Calculated properties

LaTh3Zn2 (space group #42), (110) face, 9.7 Å thin film by DFT-PBEsol => density of states within about 0.2 eV of the Fermi level 1.213 states/eV per atom